Calculated properties

monoclinic tungsten trioxide (space group P21/c), uniaxially strained by -2% along [100] | r2SCAN | longest distance from W to its first shell of neighbours: 2.192 Å | mean transverse strain: 1.077 %
BiGaS3 (space group P21/m) | PBEsol | computed band gap: 1.2 eV
MgSbSe2Br (space group C2/m) | HSE06 | energy of formation: -0.9 eV per atom
cubic Sr2Si (space group Fm-3m), +1.6% biaxial strain in the (001) plane, other dimensions held | HSEsol | computed band gap: 0.7 eV
CuTeF6 (space group Fm-3m) | LDA | energy of formation: -1.9 eV per atom
LaNiSi (space group I41md) | MACE-MPA-0 (machine-learned potential) | lowest optical phonon at the zone centre (negative if imaginary): 60.59 cm⁻¹
LaRhGa5 (space group P4/mmm) | PBEsol | lowest optical phonon at the zone centre (negative if imaginary): 71.25 cm⁻¹ | resistivity from phonons at 300 K (in the basal plane): 16.53 μΩ cm | resistivity from phonons at 300 K (along c): 25.64 μΩ cm | electron-phonon coupling constant λ: 0.413 | electrons' mean free path at 300 K: 8.440 nm
GaAl2BAs4 (space group P3m1) | r2SCAN (remark: without LO-TO splitting) | top optical phonon: 624 cm⁻¹